Calculated properties

compound; space group; case; theory; remark; result
(OH + H)/Ge(100)-(2×1) (one pair per dimer, all OH on one side of the row); -; "Si atom (in Cl5Si2; bonded to 2 Cl and Si, and to O of the surface) of the adsorbed product of the step O-H* + Si2Cl6 → O-Si(SiCl3)Cl2* + HCl (SiCl3 = trichlorosilyl), coverage = 0.78/nm2"; r2SCAN ΔSCF on r2SCAN+rVV10 geometries; "not checked against measurements; the product may have lower forms"; "core-level Si 2p3/2 binding-energy shift (relative to Si bonded to 3 Cl and Si in gaseous Si2Cl6) -1.92 eV; initial-state part of the Si 2p3/2 shift (relative to Si bonded to 3 Cl and Si in gaseous Si2Cl6) -0.66 eV; final-state (screening) part of the Si 2p3/2 shift (relative to Si bonded to 3 Cl and Si in gaseous Si2Cl6) -1.26 eV"
the gas-phase ligand exchange WO2Cl2 + SiF4 → WO2ClF + SiClF3; -; -; transition-state theory with Eckart tunneling on PBE0-D3(BJ)//ωB97X-D3(BJ); not checked against measurements; "log10 of the rate constant in cm³ molecule⁻¹ s⁻¹ (100 °C, high-pressure limit) -29.4; log10 of the rate constant in cm³ molecule⁻¹ s⁻¹ (200 °C, high-pressure limit) -26.3; log10 of the rate constant in cm³ molecule⁻¹ s⁻¹ (300 °C, high-pressure limit) -24.3; log10 of the rate constant in cm³ molecule⁻¹ s⁻¹ (400 °C, high-pressure limit) -22.8"
splitting of surface-bound SiI3N(CH3)2 into surface-bound SiI2N(CH3)2 and one iodine adatom on the molybdenum/silicon-terminated (110) face of tetragonal MoSi2; -; -; harmonic transition-state theory on RPBE//rev-vdW-DF2; "only an estimate, as no saddle converged; further bonds break past the saddle"; "log10 of the forward rate constant in s⁻¹ (200 °C) 10.5; log10 of the forward rate constant in s⁻¹ (300 °C) 10.8; log10 of the forward rate constant in s⁻¹ (400 °C) 11.0; log10 of the reaction probability per collision from the gas (300 °C) 0.0"
gas-phase ligand-exchange reaction RhF6 + Ga(CH3)3 → Rh(CH3)F5 + Ga(CH3)2F; -; -; transition-state theory with Eckart tunneling on PW6B95-D3(BJ)//ωB97X-D3(BJ); "not checked against measurements; in ωB97M-V at 300 °C it's limited by collisions, so only an upper bound; one step's saddle wasn't found in DFT; overstated, as the saddle lies below the reactants; the pair may be trapped as a complex"; "log10 of the rate constant in cm³ molecule⁻¹ s⁻¹ (100 °C, high-pressure limit) -9.6; log10 of the rate constant in cm³ molecule⁻¹ s⁻¹ (200 °C, high-pressure limit) -9.5; log10 of the rate constant in cm³ molecule⁻¹ s⁻¹ (300 °C, high-pressure limit) -9.5; log10 of the rate constant in cm³ molecule⁻¹ s⁻¹ (400 °C, high-pressure limit) -9.5"
cubic Y2O3; Ia-3; fluorine-fluorine pair (FO–FO), charge -1, spin 1/2, about C1 symmetry, nucleus: Y with 6 O at 2.25 to 2.37 Å, 3.65 Å from the atom with the most spin; DFT-HSE06; "hardly checked against measurements for such a metal; the orbital term is left out, and may be large; the isotropic part lacks core polarization"; "isotropic ⁸⁹Y hyperfine coupling a -18.5 MHz; axial ⁸⁹Y hyperfine coupling b (A∥ = a + 2b) -3.04 MHz"
Al–Br bond cleavage in surface-bound Al(N(CH3)2)2Br, giving adsorbed Al(N(CH3)2)2 and adsorbed Br, on Al-terminated D023 ZrAl3(110); -; -; optB88-vdW//rev-vdW-DF2; this method puts whole depositions too far uphill; reaction energy (each species adsorbed separately) 0.06 eV
wurtzite GaN; P6_3mc; fluorine-zinc pair (FN–ZnGa), charge +1, atom: Zn with 3 N at 1.94 to 1.95 Å and 1 F at 2.43 Å, part of the defect; DFT-r2SCAN; -; Bader charge of Zn (ground state) 1.08 e
gaseous BMe2I; -; name: iododimethylborane; binary-encounter-Bethe (BEB) theory on G0W0 levels//ωB97X-D3(BJ); not checked against measurements; "total electron-impact ionization cross section at 70 eV 13.9 Å²; total electron-impact ionization cross section at 100 eV 13.0 Å²; total electron-impact ionization cross section at 200 eV 9.79 Å²; total electron-impact ionization cross section at 500 eV 5.52 Å²; total electron-impact ionization cross section at 1000 eV 3.29 Å²"
ZnO; -; Tc at the Zn position, charge +2, spin 1/2, about Cs symmetry, nucleus: Zn with 4 O at 1.97 to 2.02 Å, 3.42 Å from the atom with the most spin; DD-PBE0 on HSE06 geometries; "the ground state is unsure; the isotropic part lacks core polarization"; "isotropic ⁶⁷Zn hyperfine coupling a 7.46 MHz; axial ⁶⁷Zn hyperfine coupling b (A∥ = a + 2b) 0.49 MHz"
beta-Si3N4; -; aluminum-vacancy pair (AlSi–VN), 3-fold Si-coordinated N site, mean distance 1.73 Å, total magnetic moment 0 μB for q = 0 and 1 μB for q = -1; DFT-HSE06; "from an extrapolated curve; such barriers missed their lab check, and real ones can be far lower"; classical capture barrier from the configuration-coordinate curves (electron capture at charge 0) 0.26 eV
Si2N2O; -; silicon recoil atom, sinoite structure, c < b < a, PKA with 3 N and 1 O nearest neighbours, 200 atoms at 0 K, launch direction [-0.32 1 -0.84] lying 36° from the nearest bond, closest pass 1.0 Å to the O atom 3.6 Å ahead, a single trajectory at a recoil energy of 61.6 eV; r2SCAN molecular dynamics; -; "potential energy over the perfect crystal's (at 36.97 fs) 38.74 eV; potential energy over the perfect crystal's (at 54.35 fs) 44.81 eV; potential energy over the perfect crystal's (at 81.57 fs) 42.65 eV; potential energy over the perfect crystal's (at 122.37 fs) 34.31 eV; potential energy over the perfect crystal's (at 183.96 fs) 32.47 eV; potential energy over the perfect crystal's (at 275.04 fs) 26.18 eV"
extra N atom at an interstitial site near the amorphous HfO2/amorphous InGaZn4O7 interface; -; 0.6 Å into the amorphous HfO2 from interface 2, bonded to 3 O at charge +5, bonded to 1 Hf + 1 In + 1 O + 1 Zn at charge -1; HISS; "one site in one model; shallow levels aren't counted; includes a wider rearrangement of the stack; the defect moves or rebonds away from this site; its depth differs with its charge"; "stable charge with the Fermi level at the VBM of amorphous InGaZn4O7 5 e; stable charge with the Fermi level at the CBM of amorphous InGaZn4O7 -1 e"
amorphous 1:2:1 indium-gallium-zinc oxide; -; "Zn atom (with a share of the trapped electrons; neighbours O at 1.97, 2.11 and 2.15 Å; nearest metal Ga at 2.58 Å; 1.71 Å from the defect) at an O vacancy holding one H (charge -1; as H on metal; the missing O was bonded to 1 In, 1 Ga and 1 Zn; nearest metals Ga at 1.6 Å, Zn at 1.7 Å, In at 2.5 Å, Zn at 3.2 Å and Ga at 3.2 Å)"; LAK ΔSCF on r2SCAN geometries; "not checked against measurements; a learned potential made the glass; metals trap two of the electrons, and in HSE06 such forms are almost never as stable as charge +1; without the cell's charged background, about 0.2 eV higher per unit of positive charge"; core-level Zn 2p binding-energy shift (relative to its element's mean in the defect-free film) -0.25 eV
cubic Au; Fm-3m; mode I cleavage on (110), cleaved between atomic layers spaced 1.46 Å apart; DFT-r2SCAN; -; "traction (at a rigid opening of 0.15 Å) 7.61 GPa; traction (at a rigid opening of 0.3 Å) 11.5 GPa; traction (at a rigid opening of 0.45 Å) 13.2 GPa; traction (at a rigid opening of 0.6 Å) 13.8 GPa; traction (at a rigid opening of 0.8 Å) 13.3 GPa; traction (at a rigid opening of 1.05 Å) 11.7 GPa"
phosphorus on the indium site near the Al2O3/InP(001) interface (In-terminated InP); -; interface 1 (Al2O3 on the upper cation-terminated (001) face of InP), 0.4 Å into InP, bonded to 3 O + 2 P; DFT-HSE06; "one site in one model; a charge may be bound only by the small cell"; "net spin moment (charge state 0) 0.00 μB; length of the P atom's shortest bond, to O (charge state 0) 1.545 Å; intrinsic atomic orbital (IAO) charge of the P atom (charge state 0) 1.07 e"
amorphous InGaZnO4 with 6.9 OH per nm²; -; "band of the bend of OH bonded to Ga (the higher in wavenumber of 2 such; one mode per cell) at the reacting site before the step O-H* + O-AlCl2* → (O)2AlCl* + HCl (earlier: AlCl3 monomer binds at O-H and loses Cl as HCl), 1.2 nm² cell"; rev-vdW-DF2; "not checked against measurements; one small patch, and a learned potential made the glass; other bonds also changed, which the equation doesn't show"; infrared intensity (per cell, field normal to the surface) 24 km/mol
the gas-phase protolysis Al(CH3)3 + CH3CH2OH → Al(CH3CH2O)(CH3)2 + CH4; -; -; CCSD(T)//ωB97X-D3(BJ); -; reaction enthalpy at 298 K -148.6 kJ/mol
α-cristobalite SiO2(101) with 4.9 single silanols per nm²; -; "reaction O-H* + O-Ta(NMe2)4* → (O)2Ta(NMe2)3* + HNMe2 (later ligand exchange; following O-H* + Ta(NMe2)5 → O-Ta(NMe2)4* + HNMe2; the grafted Ta is bonded to one O of the surface), 1.63 nm² cell"; HSE06-D3(BJ)//r2SCAN+rVV10 with a ωB97M-V cluster correction; r2SCAN+rVV10 missed its lab check on barriers; "activation barrier (largest rise from a minimum to a saddle) 0.34 eV; reverse barrier (from the adsorbed products) 1.26 eV; overall barrier (largest rise from any state to a later one, desorption included) 0.52 eV"
reaction 1/3 AlH3(N(CH3)3)(g) + 1/4 [CuCl]4(g) → Cu(s) + 1/3 AlCl3(g) + 1/3 N(CH3)3(g) + 1/2 H2(g); -; -; r2SCAN+rVV10//rev-vdW-DF2; this method missed its lab check, putting depositions too far uphill; "electronic reaction energy -1.26 eV; reaction free energy with each gas at 1 bar (200 °C) -1.56 eV; reaction free energy with each gas at 1 bar (300 °C) -1.62 eV; reaction free energy with each gas at 1 bar (400 °C) -1.68 eV"
Sc-substituted polar orthorhombic Hf0.75Zr0.25O2 with Sc on 12.5% of cation sites and 3.12% of the O sites vacant to compensate it; -; stress-free boundary conditions, one quasirandom Hf21Zr7Sc4O62 simulation cell, whole-cell polarization switching that swaps polar and spacer layers; HSE06 on r2SCAN+rVV10 geometries; not checked against measurements; switching barrier 39.5 meV per formula unit
amorphous-phase Zn2SiO4; -; reaction Zn-O + CH3OH → Zn-OCH3 + H-O of one molecule with one Zn-O bond, at one 3.34 Å bond picked for a low transition state, with the attacked Zn bonded to 3 O, and the leaving O to 1 Si and 2 Zn at angles of 65°, 113° and 139° to the bond, before the molecule comes; r2SCAN+rVV10; a learned potential made the glass; "Bader charge of the attacked Zn 1.32 e; Bader charge of the leaving O -1.47 e"
substitutional Mo (for Al) at the NiAl(110)‖Ta(110) coincidence interface with bcc Ta; -; areal solute density 1/0.70 nm⁻², commensurate 2:3 surface cells, θ = 0°, ε(Ta) = 0.1%, 0.1%; RPBE; "the same calculation in r2SCAN missed its lab check; an idealized interface, with no sites tried inside the Ta; the conductor would break within itself first"; Rice-Wang change in the work of separation per solute atom (negative if embrittling) (solute on the Ta fracture surface) 1.69 eV
RuTi; Pm-3m; Ta migration by the vacancy mechanism, on Ti's site, paired with a vacancy of Ti; RPBE on r2SCAN geometries; not checked against measurements; solute-vacancy binding energy (positive if they attract) 0.16 eV
amorphous 3:1:1 indium-gallium-zinc oxide; -; "O atom (bonded to 3 In; 3.11 Å from the defect) at interstitial H (charge -1; as H on metal; nearest metals Zn at 1.6 Å, In at 2.3 Å, In at 2.6 Å, Zn at 3.7 Å and Ga at 3.7 Å)"; HSE06 on r2SCAN geometries; "such values missed their lab check; a learned potential made the glass; usually not the lowest form at this charge; includes a lasting rearrangement of the glass"; quadrupole coupling C_Q of ¹⁷O 4.29 MHz
gas-phase ligand-exchange reaction WH2Cl4 + SiH4 → WH3Cl3 + SiH3Cl; -; -; ωB97M-V//ωB97X-D3(BJ); "not checked against measurements; a lower saddle may exist"; activation enthalpy at 298 K (from separated reactants, singlet path) 23.0 kJ/mol
aqueous-phase reaction between HF and Zr(OH)3(OSiF3) forming SiF4 and Zr(OH)4; -; solutes in molecular (undissociated) form, 1 M in pure water, implicit solvation only; PBE0-D3(BJ)/SMD//B3LYP-D4; "checked against only a few measurements; the continuum hydrates HF too weakly"; Gibbs energy of reaction at 25 °C 15.0 kJ/mol
amorphous In-Ga-Zn oxide (In:Ga:Zn = 1:1:4); -; "Ga atom (with a share of the trapped electrons; neighbours O at 1.88, 1.90 and 1.92 Å; nearest metal In at 2.58 Å; 1.55 Å from the defect) at an O vacancy with one H 4.2 Å away (charge -1; as H on metal; the missing O was bonded to 1 In and 3 Zn; the metals nearest to the vacant site are Ga at 1.5 Å, In at 1.8 Å, Zn at 2.5 Å, Zn at 2.6 Å and Zn at 3.3 Å)"; DFT-r2SCAN; "a learned potential made the glass; metals trap two of the electrons, and in HSE06 such forms are almost never as stable as charge +1"; gain of s electrons in the atom's sphere (relative to the same atom without the defect) 0.11
surface step AlH3(N(CH3)3)* → N(CH3)3* + AlH3* on O-precovered Ru(0001) (9.8 O per nm²); -; lateral cell area: 1.02 nm²; rev-vdW-DF2; "this method missed its lab check on clean surfaces' barriers; it may split as it lands; the barrier may be too high, as the path starts above the reactants' lowest state"; activation barrier from the adsorbed reactant 1.60 eV
the reaction SiH2Cl2* → SiH2Cl* + Cl* on Si-terminated MnP-type RhSi(011) (axes b < a < c) precovered with 4.4 CH2CHCH2 per nm²; -; 1.58 nm² cell; harmonic transition-state theory on optB88-vdW//rev-vdW-DF2; "the same calculation in rev-vdW-DF2 missed its lab check on clean surfaces' barriers; the barrier may be too high, as the path starts above the reactants' lowest state; the layer rearranges into a higher form than its reference, and a lower one may exist"; "log10 of the forward rate constant in s⁻¹ (200 °C) -16.1; log10 of the forward rate constant in s⁻¹ (300 °C) -11.3; log10 of the forward rate constant in s⁻¹ (400 °C) -7.9; log10 of the reaction probability per collision from the gas (300 °C, if the layer doesn't block it) -23.0"
sapphire (Al2O3); -; iridium interstitial (Ir_i), charge +1, atom: O with 4 Al at 1.85 to 2.40 Å and 1 Ir at 2.01 Å, 2.0 Å from the defect; DFT-r2SCAN; -; "Bader charge of O (ground state) -1.47 e; change in the Bader charge of O (from the perfect crystal) 0.20 e"
the aqueous cleavage of the Si-N bond of Si(NH2)2(OH)-NHSiH3 (a cluster model of silicon nitride) by H3PO4; -; no further explicit waters, etchant at 1 mol/L, associative path; DLPNO-CCSD(T)/CBS//B3LYP-D4 plus ωB97M-V/SMD solvation; this method missed its lab check; "Gibbs energy of the fourth transition state relative to the separated reactants (Si-N breaks, 25 °C) -28.3 kJ/mol; Gibbs energy of the product complex relative to the separated reactants (25 °C) -63.0 kJ/mol"
clean AlN(10-10); -; "surface Al atom (bonded to 3 N, and to C of the adsorbate; 0.2 Å above the adsorbate-free surface's top heavy atom) beside reacted hexafluorobutadiene (split into 3 × F (on Al) and C4F3 (on Al and N)), coverage = 1.08/nm2"; HSE06 ΔSCF on r2SCAN+rVV10 geometries; "its lab check passed, but had no case like this; other products may be lower"; core-level Al 2p3/2 binding-energy shift (relative to the substrate's own line) 0.42 eV